Computed values

r²SCAN predicts that the Vac_B-Si_B associate in h-BN in P63/mmc (at the measured lattice, charge -2, atom: N with 2 B at 1.42 to 1.59 Å and 1 Si at 1.64 Å, part of the defect) has a net Bader charge on N in the ground state of -2.22 e and a change in N Bader charge relative to the perfect crystal of 0.00 e. rev-vdW-DF2 with HSE06 band edges predicts that the Au_i defect in Bi3SbTe6 in R-3m (an ordered alloy, with the pure elements as reservoirs) (remark: a lower state may be missing; not checked against measurements) has an energy of defect formation with the Fermi level at the gap centre of 0.82 eV and a preferred defect charge q with the electron chemical potential at mid-gap of 1 e. HSE gives the O_i defect in alpha-CaF2 (in the lowest form on its migration path) (remark: a rival form or path lies close; not checked against measurements) a defect relaxation volume for q = 0 of 9.5 Å³. HSE gives the Si_i defect in ordered Ga0.75Al0.25P in P-43m (an ordered alloy) (remark: a lower state may be missing; the guest may have taken a host atom's site; a charge may not be stable; this method missed its lab check) a lowest stable charge state q of -2 e. ωB97M-V/SMD//B3LYP-D4 gives the scission by HF(aq) with H3PO4(aq) of the Si–N bond in the Si(NHSiH3)(OH)2-NHSiH3 cluster model of SiN_x (3 further explicit waters, etchant at 1 mol/L, its parts already together, associative path) (remark: this method missed its lab check; ωB97M-V's Si-N barriers are far below those from measured etch rates) an effective activation Gibbs energy at 25 °C (maximum rise above the lowest preceding minimum, reactants included) of 38.5 kJ/mol and a log10 of the reaction rate per bond in 1/s from the Eyring equation at 25 °C with the preassociated etchant complex at 1 M of 6.0. HSE06 on r2SCAN geometries predicts that an O atom (bonded to 3 Ga and 1 Zn; to 2 Ga and 2 Zn without the defect; 2.42 Å from the defect) at an O vacancy holding one H (charge +1; as H on metal; the missing O was bonded to 3 Ga; nearest metals Ga at 1.8 Å, Ga at 1.9 Å, Ga at 2.8 Å, Ga at 3.5 Å and Ga at 3.7 Å) in Ga-Zn-O in the amorphous phase (Ga:Zn at. ratio 2:1) (remark: such values missed their lab check; a learned potential made the glass; includes a lasting rearrangement of the glass) has a ¹⁷O C_Q of -1.90 MHz. RPBE ΔSCF on r2SCAN+rVV10 geometries gives a C atom (in C4H11NSi; bonded to 2 H, N and C, and to Mo of the surface) of reacted SiH3(NEt2) (split into C4H11NSi (on Mo) and 2 × H (on Mo)) on bare Mo(110) surface (coverage 0.89 per nm²) (remark: its lab check passed, but had no case like this; other products may be lower) a C 1s binding energy (referenced to the Fermi level, calibrated to one measured line) of 286.01 eV. r²SCAN gives the Vac_C defect in 3C-SiC (net spin 0 μB at charge +2 and 1 μB at charge +1) (remark: from an extrapolated curve; such barriers missed their lab check, and real ones can be far lower) a classical electron capture barrier at charge +2 from the configuration coordinate diagram of 0.00 eV, a Marcus-theory energy barrier to electron capture, initial charge +2 of 0.00 eV and an activation barrier for capture of a hole at charge +1, Marcus model of 0.32 eV. rev-vdW-DF2 gives Al(CH3CH(CH2)CH3)(acac) adsorbed on Al/Ru-terminated RuAl(110) (acac: acetylacetonate) a longest C–C bond in the adsorbed species of 1.54 Å, an intramolecular C–H bond length of the adsorbed species of 1.15 Å, a r_max(Al–O), adsorbate-internal bonds of 1.89 Å and an intramolecular C–O bond length of the adsorbed species of 1.41 Å. PBEsol on r2SCAN geometries predicts that an extra Au atom in organosilicate glass (SiCOH) with CH2 as a quarter of its bridges (Fermi level at mid-gap) (remark: not checked against measurements; the glass is a bond-switching model; no lower charge was tried) has a most stable charge state of -1 e. HSE06 on r2SCAN geometries predicts that a Zn atom (neighbours O at 1.98, 2.00 and 2.05 Å; H at 1.62 Å; nearest metal Zn at 3.00 Å; 1.62 Å from the defect) at an O vacancy with one H 2.9 Å away (charge -1; as H on metal; the missing O was bonded to 1 Ga and 2 Zn; the metals nearest to the vacant site are Ga at 1.5 Å, Zn at 1.7 Å, Zn at 1.8 Å, Zn at 2.7 Å and Ga at 3.3 Å) in amorphous In-Ga-Zn oxide (In:Ga:Zn = 1:3:6) (remark: such values missed their lab check; a learned potential made the glass; metals trap two of the electrons, and in HSE06 such forms are almost never as stable as charge +1) has a nuclear quadrupole coupling constant C_Q of ⁶⁷Zn of 18.3 MHz and a quadrupolar asymmetry of 0.44. HSE06 at r2SCAN's lattice predicts that the N_O-N_O associate in cubic Y2O3 in Ia-3 (charge +4, C1 symmetry) has a d(N–N) at the defect of 1.109 Å. LDA gives ZrO2 (polar orthorhombic Pca2₁) doped with Nd on 6.25% of the cation sublattice and charge-balanced by vacancies on 1.56% of O sites ((001) film at 0% biaxial strain, one quasi-random Zr30Nd2O63 cell, single domain, axis 1 the long one and 3 along the polarization as counted from fluorite) (remark: not checked against measurements) a piezoelectric stress constant e33 of -1.86 C/m2, a piezoelectric stress constant e31 of -0.97 C/m2, a piezoelectric stress constant e32 of -1.71 C/m2, a piezoelectric stress constant e15 of -0.14 C/m2 and a piezoelectric stress constant e24 of 0.76 C/m2. rev-vdW-DF2 gives the reaction of adsorbed IrCl(CO)3 with adsorbed hydrogen to form adsorbed Ir(CO)3 and adsorbed HCl on Al/Ir-terminated IrAl(110) carrying 7.8 preadsorbed H atoms per nm² (1.02 nm² cell) (remark: the layer rearranges into a higher form than its reference, and a lower one may exist) a length of the breaking Ir-Cl bond in the transition state of 3.26 Å, a d(Cl–H) at the transition state for the incipient bond of 1.35 Å, an imaginary frequency of the transition state (magnitude, rigid slab) of 43 cm^-1, a net Bader charge of the adsorbate at the transition state of -1.01 e and a ZPVE correction to the forward barrier height of -0.01 eV. PBE0-D3(BJ) on a saddle from the learned potential OrbMol-v2 gives the metathesis reaction RuCl4 + Zn(C2H5)2 → Ru(C2H5)Cl3 + Zn(C2H5)Cl in the gas phase (remark: not checked against measurements; DFT didn't confirm this saddle; a ground state's spin is unsure) a singlet transition-state energy without ZPE relative to the free reactants of -22.3 kJ/mol. harmonic transition-state theory on rev-vdW-DF2 predicts that H2(ad) → 2 H(ad) on Rh(211) (EtCp precoverage: 2.2 nm⁻²) (1.78 nm² cell) (remark: this method missed its lab check on clean surfaces' barriers; it may split as it lands; the layer rearranges into a higher form than its reference, and a lower one may exist; the search may have missed a lower arrangement of the layer) has a lg(k_fwd/s⁻¹) at 200 °C of 11.4, a lg(k_fwd/s⁻¹) at 300 °C of 11.4 and a lg(k_fwd/s⁻¹) at 400 °C of 11.4. LAK on r2SCAN geometries predicts that H-doped rutile GeO2 (P42/mnm) with 1.04% of the O sites substituted (7.5×10²⁰ cm⁻³) (periodic array of neutral dopants, at the undoped r2SCAN lattice, no spin-orbit coupling) (remark: the same calculation in HSE06 missed its lab check; the mass is rough, as the band is strongly mixed) has an electron conductivity effective mass of 0.621 mₑ and an ωp (unscreened) of 1.29 eV. r²SCAN predicts that an O atom (bonded to 1 In and 2 Ga; 3.81 Å from the defect) at interstitial H (charge +1; as a hydroxyl; nearest metals Ga at 2.4 Å, Ga at 2.5 Å, In at 2.6 Å, Ga at 2.9 Å and In at 3.3 Å) in In-Ga-O in the amorphous phase (In:Ga at. ratio 1:2) (remark: such values missed their lab check; a learned potential made the glass; includes a lasting rearrangement of the glass) has a ¹⁷O C_Q of -5.99 MHz and a quadrupolar asymmetry of 0.41. HSE06 on r2SCAN geometries gives an O atom (of a hydroxyl; neighbours Ga at 2.04 Å (which has 5 O), Zn at 2.19 Å (5 O), In at 2.21 Å (7 O); H at 0.974 Å; 0.97 Å from the defect) at interstitial H (charge +1; as a hydroxyl; nearest metals Zn at 2.3 Å, Ga at 2.4 Å, In at 2.6 Å, Ga at 3.0 Å and In at 3.0 Å) in amorphous In-Ga-Zn-O (In:Ga:Zn = 3:2:1) (remark: such values missed their lab check; a learned potential made the glass) a ¹⁷O C_Q of -4.95 MHz and a quadrupolar asymmetry of 0.43. PBEsol ΔSCF on r2SCAN+rVV10 geometries predicts that an O atom (in CH2O; bonded to C, and to 3 Co of the surface) of the adsorbed product of the step OMe* → H2C=O* + H* (earlier: OMe is adsorbed alone) on bare Co(0001) surface (coverage 1.19 per nm²) (remark: not checked against measurements; the product may have lower forms) has a core-level O 1s binding-energy shift (relative to O bonded to H and C in gaseous MeOH, after adding the adsorbate-free surface's work function) of -2.53 eV. HSE06 ΔSCF on r2SCAN geometries gives an O atom (of a hydroxyl; neighbours Ga at 1.91 Å (which has 4 O), Zn at 2.08 Å (4 O), Zn at 2.18 Å (5 O); H at 0.971 Å; 0.97 Å from the defect) at interstitial H (charge -1; as a hydroxyl; nearest metals Ga at 2.4 Å, Zn at 2.6 Å, Zn at 2.7 Å, Zn at 2.8 Å and Zn at 2.8 Å) in Ga-Zn-O in the amorphous phase (Ga:Zn at. ratio 1:5) (remark: a learned potential made the glass; metals trap two of the electrons, and in HSE06 such forms are almost never as stable as charge +1; includes a lasting rearrangement of the glass; without the cell's charged background, about 0.2 eV higher per unit of positive charge) a ΔEB(O 1s) with respect to the pristine-film O average of 1.86 eV. r2SCAN+rVV10 gives the reaction Al-O + HCl → Al-Cl + H-O of one molecule with one Al-O bond in amorphous phase of Al2SiO5 (at one 1.92 Å bond picked for a low transition state, with the attacked Al bonded to 5 O, and the leaving O to 3 Al at angles of 124° and 127° to the bond) (remark: this method missed its lab check on reaction energies; a learned potential made the glass; the search is unsure in glasses with a metal) a reaction energy relative to the gas-phase molecule and the pristine glass (negative = exothermic) of -0.99 eV. HSE gives Cu interstitial near the SiO2/Si3N4 interface (0.5 Å into the amorphous SiO2 from interface 2, bonded to 2 N + 2 O at charge +2, bonded to 1 N + 1 O + 2 Si at charge -1) (remark: one site in one model; shallow levels aren't counted; its depth differs with its charge) a preferred charge state for a Fermi level at the valence band top of amorphous Si3N4 of 1 e and a stable charge state at the CBM of amorphous Si3N4 of -1 e. r2SCAN on HSE06 geometries predicts that the Hg_Si defect in low quartz (SiO2) (charge +1, spin 3/2, about C1 symmetry, nucleus: Si with 4 O at 1.59 to 1.67 Å, 1.67 Å from the atom with the most spin) (remark: a lower, rearranged state exists; the ground state is unsure) has a Voronoi spin population of the atom of -0.008 electrons.